- Cs3La3US8 [R-3m]: r2SCAN+rVV10 convex hull distance ΔE_hull 24 meV/atom, cohesive energy 5.15 eV atom⁻¹, calculated density 4.30 g/cm³, formation enthalpy with spin-orbit coupling -2.110 eV atom⁻¹